First-principles data

With r2SCAN, we obtain for an O atom (bonded to 2 Ga and 1 Zn; 2.95 Å from the defect) at an O vacancy holding one H (charge -1; as H on metal; the missing O was bonded to 3 Ga; nearest metals Ga at 1.6 Å, Ga at 1.7 Å, Ga at 2.2 Å, Zn at 3.3 Å and Ga at 3.5 Å) in amorphous gallium-zinc oxide (2:1 Ga:Zn) (remark: not checked against measurements; a learned potential made the glass; metals trap two of the electrons; without the cell's charged background, about 0.2 eV higher per unit of positive charge; with the core hole its sign may differ) an initial-state ΔBE(O 1s) vs. the O mean in the defect-free film of -0.14 eV and an initial-state ΔBE(O 1s) vs. the same atom without the defect of -0.25 eV.
Calculations on an O atom (bonded to 3 In; 1.80 Å from the defect) at an O vacancy holding two H (charge +2; as one H on metal and a hydroxyl; the missing O was bonded to 2 In and 2 Ga; nearest metals Ga at 1.9 Å, In at 2.2 Å, In at 2.3 Å, Ga at 3.3 Å and Ga at 3.5 Å) in amorphous indium-gallium oxide (2:1 In:Ga) with r2SCAN (remark: not checked against measurements; a learned potential made the glass; without the cell's charged background, about 0.2 eV higher per unit of positive charge; with the core hole its sign may differ) yield an initial-state ΔBE(O 1s) vs. the O mean in the defect-free film of 0.39 eV and an initial-state ΔBE(O 1s) vs. the same atom without the defect of 0.62 eV.
Calculations on an O atom (bonded to 4 Zn; 3.17 Å from the defect) at an O vacancy holding one H (charge +1; as H on metal; the missing O was bonded to 1 In and 3 Zn; nearest metals Zn at 1.8 Å, In at 2.1 Å, Zn at 2.5 Å, Zn at 2.6 Å and Zn at 2.9 Å) in amorphous indium-zinc oxide (1:3 In:Zn) with r2SCAN (remark: not checked against measurements; a learned potential made the glass; without the cell's charged background, about 0.2 eV higher per unit of positive charge; with the core hole its sign may differ) yield an initial-state ΔBE(O 1s) vs. the O mean in the defect-free film of 0.58 eV and an initial-state ΔBE(O 1s) vs. the same atom without the defect of -0.02 eV.
With r2SCAN, we obtain for an O atom (bonded to 1 Ga and 3 Zn; 2.76 Å from the defect) at interstitial H (charge -1; as a hydroxyl; nearest metals Zn at 2.3 Å, Zn at 2.3 Å, Zn at 2.4 Å, Zn at 2.6 Å and Zn at 2.9 Å) in amorphous gallium-zinc oxide (1:5 Ga:Zn) (remark: not checked against measurements; a learned potential made the glass; it may ionize in a larger cell; metals trap two of the electrons, and in HSE06 such forms are almost never as stable as charge +1; includes a lasting rearrangement of the glass; without the cell's charged background, about 0.2 eV higher per unit of positive charge; with the core hole its sign may differ) an initial-state ΔBE(O 1s) vs. the O mean in the defect-free film of -0.16 eV and an initial-state ΔBE(O 1s) vs. the same atom without the defect of -0.03 eV.
With r2SCAN, we obtain for an O atom (bonded to 2 In and 1 Ga; 2.91 Å from the defect) at interstitial H (charge -1; as H on metal; nearest metals Ga at 1.5 Å, Ga at 2.6 Å, Ga at 2.6 Å, In at 2.9 Å and Zn at 3.2 Å) in amorphous In-Ga-Zn oxide (In:Ga:Zn = 1:4:1) (remark: not checked against measurements; a learned potential made the glass; usually not the lowest form at this charge; includes a lasting rearrangement of the glass; without the cell's charged background, about 0.2 eV higher per unit of positive charge; with the core hole its sign may differ) an initial-state ΔBE(O 1s) vs. the O mean in the defect-free film of -0.15 eV and an initial-state ΔBE(O 1s) vs. the same atom without the defect of 0.03 eV.
Calculations on an O atom (bonded to 2 In, 1 Ga and 1 Zn; 2.78 Å from the defect) at an O vacancy holding one H (charge -1; as H on metal; the missing O was bonded to 1 In, 1 Ga and 1 Zn; nearest metals Ga at 1.5 Å, Zn at 1.7 Å, In at 2.3 Å, Zn at 3.0 Å and Zn at 3.3 Å) in amorphous InGaZnO4 of low density (5.24 g/cm³) with r2SCAN (remark: not checked against measurements; a learned potential made the glass; it may ionize in a larger cell; metals trap two of the electrons, and in HSE06 such forms are almost never as stable as charge +1; without the cell's charged background, about 0.2 eV higher per unit of positive charge; with the core hole its sign may differ) yield an initial-state ΔBE(O 1s) vs. the O mean in the defect-free film of -0.32 eV and an initial-state ΔBE(O 1s) vs. the same atom without the defect of -0.42 eV.
With r2SCAN, we obtain for an O atom (bonded to 2 Ga and 1 Zn; 3.44 Å from the defect) at an O vacancy (charge +2; the missing O was bonded to 2 Ga and 1 Zn; nearest metals Ga at 2.0 Å, Ga at 2.1 Å, Zn at 2.5 Å, Ga at 3.6 Å and Zn at 3.7 Å) in amorphous Ga-Zn oxide (Ga:Zn = 5:1) (remark: not checked against measurements; a learned potential made the glass; without the cell's charged background, about 0.2 eV higher per unit of positive charge; with the core hole its sign may differ) an initial-state ΔBE(O 1s) vs. the O mean in the defect-free film of -0.08 eV and an initial-state ΔBE(O 1s) vs. the same atom without the defect of 0.08 eV.
Calculations on an O atom (bonded to 3 In and 1 Zn; 2.69 Å from the defect) at an O vacancy with one H 3.4 Å away (charge -1; as H on metal; the missing O was bonded to 3 In and 1 Zn; the metals nearest to the vacant site are In at 1.7 Å, In at 2.0 Å, In at 2.4 Å, In at 2.5 Å and Zn at 3.7 Å) in amorphous In-Zn oxide (In:Zn = 5:1) with r2SCAN (remark: not checked against measurements; a learned potential made the glass; the structure isn't a minimum in HSE06; it may ionize in a larger cell; metals trap two of the electrons, and in HSE06 such forms are almost never as stable as charge +1; without the cell's charged background, about 0.2 eV higher per unit of positive charge; with the core hole its sign may differ) yield an initial-state ΔBE(O 1s) vs. the O mean in the defect-free film of 0.31 eV and an initial-state ΔBE(O 1s) vs. the same atom without the defect of 0.21 eV.
Calculations on an O atom (bonded to 1 In, 1 Ga and 2 Zn; 2.83 Å from the defect) at an O vacancy holding one H (charge +1; as H on metal; the missing O was bonded to 3 In and 1 Zn; nearest metals In at 2.0 Å, Zn at 2.0 Å, In at 2.3 Å, In at 2.4 Å and Ga at 3.2 Å) in a-InGaZnO (In:Ga:Zn = 2:1:1) with r2SCAN (remark: not checked against measurements; a learned potential made the glass; without the cell's charged background, about 0.2 eV higher per unit of positive charge; with the core hole its sign may differ) yield an initial-state ΔBE(O 1s) vs. the O mean in the defect-free film of 0.34 eV and an initial-state ΔBE(O 1s) vs. the same atom without the defect of 0.18 eV.
Calculations on an O atom (bonded to 1 In and 3 Ga; to 1 In and 2 Ga without the defect; 2.57 Å from the defect) at interstitial H (charge -1; as H on metal; nearest metals Ga at 1.5 Å, Ga at 2.3 Å, Ga at 2.9 Å, Ga at 3.3 Å and In at 3.4 Å) in amorphous indium-gallium oxide (1:5 In:Ga) with r2SCAN (remark: not checked against measurements; a learned potential made the glass; usually not the lowest form at this charge; without the cell's charged background, about 0.2 eV higher per unit of positive charge; with the core hole its sign may differ) yield an initial-state ΔBE(O 1s) vs. the O mean in the defect-free film of 0.08 eV and an initial-state ΔBE(O 1s) vs. the same atom without the defect of -0.18 eV.
With r2SCAN, we obtain for an O atom (bonded to 2 In and 1 Ga; 2.87 Å from the defect) at an O vacancy holding two H (charge +2; as one H on metal and a hydroxyl; the missing O was bonded to 2 In, 1 Ga and 1 Zn; nearest metals Zn at 1.8 Å, Ga at 1.9 Å, In at 2.8 Å, In at 2.8 Å and In at 3.2 Å) in amorphous In-Ga-Zn oxide (In:Ga:Zn = 3:2:1) (remark: not checked against measurements; a learned potential made the glass; without the cell's charged background, about 0.2 eV higher per unit of positive charge; with the core hole its sign may differ) an initial-state ΔBE(O 1s) vs. the O mean in the defect-free film of 0.04 eV and an initial-state ΔBE(O 1s) vs. the same atom without the defect of 0.12 eV.
Calculations on an O atom (bonded to 2 In and 1 Ga; 3.14 Å from the defect) at an O vacancy (charge +2; the missing O was bonded to 1 In and 2 Ga; nearest metals Ga at 2.0 Å, In at 2.0 Å, Ga at 3.0 Å, Ga at 3.1 Å and Ga at 3.5 Å) in a-InGaZnO (In:Ga:Zn = 2:3:1) with r2SCAN (remark: not checked against measurements; a learned potential made the glass; without the cell's charged background, about 0.2 eV higher per unit of positive charge; with the core hole its sign may differ) yield an initial-state ΔBE(O 1s) vs. the O mean in the defect-free film of -0.14 eV and an initial-state ΔBE(O 1s) vs. the same atom without the defect of 0.23 eV.
With r2SCAN, we obtain for an O atom (bonded to 1 Ga and 2 Zn; to 2 Ga and 2 Zn without the defect; 1.90 Å from the defect) at an O vacancy (charge +2; the missing O was bonded to 2 Ga and 1 Zn; nearest metals Ga at 1.9 Å, Zn at 2.0 Å, Ga at 2.7 Å, Ga at 3.3 Å and Zn at 3.4 Å) in amorphous Ga-Zn oxide (Ga:Zn = 1:1) (remark: not checked against measurements; a learned potential made the glass; without the cell's charged background, about 0.2 eV higher per unit of positive charge; with the core hole its sign may differ) an initial-state ΔBE(O 1s) vs. the O mean in the defect-free film of 0.34 eV and an initial-state ΔBE(O 1s) vs. the same atom without the defect of 0.34 eV.
Calculations on an O atom (neighbours Zn at 1.96 Å (which has 5 O), In at 2.12 Å (6 O), In at 2.17 Å (6 O), In at 2.42 Å (6 O)) in amorphous indium-zinc oxide (2:1 In:Zn) (defect-free, quenched sample 8) with r2SCAN (remark: not checked against measurements; a learned potential made the glass) yield an initial-state ΔBE(O 1s) vs. the O mean in the defect-free film of -0.40 eV.
Calculations on an O atom (bonded to 1 In and 2 Ga; 3.45 Å from the defect) at interstitial H (charge +1; as a hydroxyl; nearest metals Ga at 2.4 Å, Ga at 2.5 Å, In at 2.6 Å, In at 2.6 Å and In at 2.7 Å) in amorphous indium-gallium oxide (1:1 In:Ga) with r2SCAN (remark: not checked against measurements; a learned potential made the glass; without the cell's charged background, about 0.2 eV higher per unit of positive charge; with the core hole its sign may differ) yield an initial-state ΔBE(O 1s) vs. the O mean in the defect-free film of 0.53 eV and an initial-state ΔBE(O 1s) vs. the same atom without the defect of -0.02 eV.
With r2SCAN, we obtain for an O atom (bonded to 3 In; 3.98 Å from the defect) at an O vacancy holding one H (charge -1; as H on metal; the missing O was bonded to 4 In; nearest metals In at 1.9 Å, In at 2.2 Å, In at 2.4 Å, In at 2.4 Å and In at 3.4 Å) in amorphous In2O3 (remark: not checked against measurements; a learned potential made the glass; it may ionize in a larger cell; metals trap two of the electrons, and in HSE06 such forms are almost never as stable as charge +1; includes a lasting rearrangement of the glass; without the cell's charged background, about 0.2 eV higher per unit of positive charge; with the core hole its sign may differ) an initial-state ΔBE(O 1s) vs. the O mean in the defect-free film of -0.25 eV and an initial-state ΔBE(O 1s) vs. the same atom without the defect of -0.03 eV.
Calculations on an O atom (bonded to 1 In and 3 Zn; 2.81 Å from the defect) at an O vacancy with one H 3.6 Å away (charge -1; as H on metal; the missing O was bonded to 4 Zn; the metals nearest to the vacant site are Zn at 1.6 Å, In at 1.6 Å, Zn at 1.9 Å, Zn at 3.3 Å and Zn at 3.5 Å) in a-InGaZnO (In:Ga:Zn = 1:3:6) with r2SCAN (remark: not checked against measurements; a learned potential made the glass; metals trap two of the electrons, and in HSE06 such forms are almost never as stable as charge +1; without the cell's charged background, about 0.2 eV higher per unit of positive charge; with the core hole its sign may differ) yield an initial-state ΔBE(O 1s) vs. the O mean in the defect-free film of -0.56 eV and an initial-state ΔBE(O 1s) vs. the same atom without the defect of -0.07 eV.
With r2SCAN, we obtain for an O atom (neighbours Zn at 1.88 Å (which has 3 O), Zn at 1.98 Å (4 O), Zn at 2.07 Å (4 O), In at 2.17 Å (6 O); 3.48 Å from the defect) at an O vacancy with one H 4.3 Å away (charge -1; as H on metal; the missing O was bonded to 2 In and 2 Zn; the metals nearest to the vacant site are In at 1.7 Å, Zn at 1.9 Å, Zn at 2.0 Å, Zn at 2.6 Å and Zn at 3.3 Å) in a-InGaZnO (In:Ga:Zn = 1:1:2) (remark: not checked against measurements; a learned potential made the glass; it may ionize in a larger cell; metals trap two of the electrons, and in HSE06 such forms are almost never as stable as charge +1; includes a lasting rearrangement of the glass; without the cell's charged background, about 0.2 eV higher per unit of positive charge; with the core hole its sign may differ) an initial-state ΔBE(O 1s) vs. the O mean in the defect-free film of 0.23 eV and an initial-state ΔBE(O 1s) vs. the same atom without the defect of 0.90 eV.
With r2SCAN, we obtain for an O atom (bonded to 3 Ga; 2.53 Å from the defect) at interstitial H (charge -1; as H on metal; nearest metals Ga at 1.6 Å, Ga at 1.8 Å, Ga at 2.8 Å, Ga at 2.9 Å and Ga at 3.0 Å) in amorphous Ga2O3 (remark: not checked against measurements; a learned potential made the glass; usually not the lowest form at this charge; without the cell's charged background, about 0.2 eV higher per unit of positive charge; with the core hole its sign may differ) an initial-state ΔBE(O 1s) vs. the O mean in the defect-free film of -0.50 eV and an initial-state ΔBE(O 1s) vs. the same atom without the defect of -0.22 eV.
Calculations on an O atom (bonded to 4 Zn; 3.41 Å from the defect) at interstitial H (charge +1; as a hydroxyl; nearest metals Zn at 2.3 Å, Zn at 2.3 Å, Zn at 2.6 Å, Zn at 2.9 Å and In at 3.0 Å) in amorphous indium-zinc oxide (1:1 In:Zn) with r2SCAN (remark: not checked against measurements; a learned potential made the glass; without the cell's charged background, about 0.2 eV higher per unit of positive charge; with the core hole its sign may differ) yield an initial-state ΔBE(O 1s) vs. the O mean in the defect-free film of 0.40 eV and an initial-state ΔBE(O 1s) vs. the same atom without the defect of 0.34 eV.
Calculations on an O atom (of a hydroxyl; neighbours In at 2.18 Å (which has 6 O), In at 2.21 Å (6 O), In at 2.44 Å (6 O); H at 0.994 Å; 0.99 Å from the defect) at interstitial H (charge +1; as a hydroxyl; nearest metals Zn at 2.2 Å, In at 2.4 Å, In at 2.6 Å, Ga at 2.6 Å and In at 2.9 Å) in a-InGaZnO (In:Ga:Zn = 3:1:1) with r2SCAN (remark: not checked against measurements; a learned potential made the glass; without the cell's charged background, about 0.2 eV higher per unit of positive charge; with the core hole its sign may differ) yield an initial-state ΔBE(O 1s) vs. the O mean in the defect-free film of 0.58 eV and an initial-state ΔBE(O 1s) vs. the same atom without the defect of 1.24 eV.
With r2SCAN, we obtain for an O atom (bonded to 3 In and 1 Ga; 3.94 Å from the defect) at interstitial H (charge +1; as a hydroxyl; nearest metals Ga at 2.5 Å, In at 2.5 Å, Ga at 2.7 Å, In at 2.7 Å and Ga at 3.0 Å) in amorphous indium-gallium oxide (3:1 In:Ga) (remark: not checked against measurements; a learned potential made the glass; includes a lasting rearrangement of the glass; without the cell's charged background, about 0.2 eV higher per unit of positive charge; with the core hole its sign may differ) an initial-state ΔBE(O 1s) vs. the O mean in the defect-free film of 0.31 eV and an initial-state ΔBE(O 1s) vs. the same atom without the defect of 0.09 eV.
Calculations on an O atom (bonded to 2 In and 2 Ga; 3.09 Å from the defect) at interstitial H (charge -1; as H on metal; nearest metals Ga at 1.7 Å, Ga at 1.9 Å, In at 3.3 Å, Ga at 3.4 Å and Ga at 3.4 Å) in amorphous indium-gallium oxide (1:2 In:Ga) with r2SCAN (remark: not checked against measurements; a learned potential made the glass; usually not the lowest form at this charge; without the cell's charged background, about 0.2 eV higher per unit of positive charge; with the core hole its sign may differ) yield an initial-state ΔBE(O 1s) vs. the O mean in the defect-free film of -0.56 eV and an initial-state ΔBE(O 1s) vs. the same atom without the defect of -0.20 eV.